First-principles data

H-covered diamond (110) surface, neutral Ge atom on C's site, 1.07 nm² simulation cell
functional: HSE06-D3(BJ)//r2SCAN+rVV10
remark: r2SCAN+rVV10 missed its lab check
segregation energy from the fifth atomic layer to the top atomic layer (negative if favourable): -3.06 eV
segregation energy from the fifth atomic layer to the second atomic layer (negative if favourable): -1.16 eV
segregation energy from the fifth atomic layer to the third atomic layer (negative if favourable): -0.28 eV
segregation energy from the fifth atomic layer to the fourth atomic layer (negative if favourable): -0.06 eV